Calculated properties

MoSi (space group P213) | SCAN | E_f -0.30 eV per atom
CdScAsSe (space group R3m), using the CdYAsSe cell parameters | HSE06 hybrid DFT | calculated bandgap energy 2.22 eV
Na2BiSbSe4 (space group P2/m) | HSE06 hybrid DFT (remark: without LO-TO splitting) | highest phonon wavenumber at q = 0 (without LO–TO splitting) 185 1/cm
L12 Pt3In, +3.6% strain applied along the [001] axis | DFT-LDA | lowest q = 0 optical phonon frequency ν_opt (minus sign if imaginary) 90.95 1/cm